Crystal & Symmetry & System & Method & Remark & Result \\
\hline
Ga2Al3P2N3 & R3m & - & PET-MAD-S 1.6 (machine-learned potential) & without LO-TO splitting & highest Γ-point phonon frequency 752 cm-1 \\
Sc3SbSe2Te4 & R3m & - & r2SCAN+D3(BJ) & - & lowest zone-center optical phonon frequency (negative if imaginary) 16.61 cm-1 \\
TlCu3O2 & P2 & at 5 GPa & r2SCAN meta-GGA & - & lattice constant c 10.46 Å; D_calc 8.021 g/cm^3; ⟨dNN⟩ 1.942 Å; ΔV/V0 -8.466 % \\
IrAlS & Pmn21 & - & PET-OMat-S (machine-learned potential) & - & bulk modulus 134 GPa \\